First-principles data

| crystal | case | functional | remark | result |
|---|---|---|---|---|
| the reaction Al(CH3)2Cl* + ZrI4* → Al(CH3)2ClI* + ZrI3* on Al-terminated D023-ZrAl3(110) | - | optB88-vdW//rev-vdW-DF2 | the same calculation in rev-vdW-DF2 missed its lab check; only an estimate, as no saddle converged | Ea relative to separately adsorbed reactants 0.90 eV |
| reaction Pt(CH2CHCH2)2(g) + SiH3N(CH3)2(g) → PtSi(s) + 2 CH3CHCH2(g) + CH3NCH2(g) + H2(g) | - | ωB97M(2) with measured sublimation enthalpies and rev-vdW-DF2's formation energy of the solid | the same calculation in ωB97M-V missed its lab check | ΔrH(298 K) -1.91 eV |
| the gas-phase ligand exchange BBr3 + Al(C2H5)3 → BBr2CH2CH3 + Al(C2H5)2Br | - | ωB97M-V//ωB97X-D3(BJ) | - | Eckart tunneling coefficient of the highest-lying transition state at 100 °C 1; Eckart tunneling coefficient of the highest-lying transition state at 200 °C 1; Eckart tunneling coefficient of the highest-lying transition state at 300 °C 1; Eckart tunneling coefficient of the highest-lying transition state at 400 °C 1 |
| (V_O + F) complex near the interface of a HfO2/SiO2 stack on a Si(001) substrate | 0.1 Å from the upper (001) face of Si, interface 1, into amorphous SiO2 | r²SCAN | one site in one model; a metastable level in HSE06; the same calculation in HSE06 missed its lab check | thermodynamic transition level ε(+1/0) relative to the Si valence band maximum 0.63 eV; thermodynamic transition level ε(0/-1) relative to the Si valence band maximum 0.57 eV |